hybrid DFT (HSE06) run on CsVSe2 (I-42d) finished: theoretical least direct gap = 1.16 eV
r2SCAN+rVV10 run on Sn2NbTe6 (P2/m) finished: theoretical band gap = 0.00 eV
DFT (r2SCAN) run on NaBa3Sr6Gd3PtTe12 (P1) finished: shear modulus = 15 GPa, Young's modulus = 39 GPa
hybrid DFT (HSE06) run on Si4SO10 (C2) finished: theoretical least direct gap = 5.27 eV
DFT (r2SCAN) run on Mn3CuGa2 (P-3m1), (10-13) surface finished: surface energy = 1.34 J/m²
DFT (r2SCAN) run on Fe2MnSn(010) surface (Cmcm) finished: surface energy = 1.09 J/m²
r2SCAN+rVV10 run on KVH3(110) surface (Pm-3m) finished: surface energy = 1.01 J/m²
r2SCAN+U run on Co2GeO5 (C2/m) finished: formation energy = -1.22 eV per atom